Computed values

Compound  Symmetry  Functional  Lightness in the CIE L*a*b* color space  CIELAB a*  CIELAB b* (+ yellow, − blue)  CIELAB chroma C*
BaAuSn2Ge  I4mm  r²SCAN  82  -1  1  2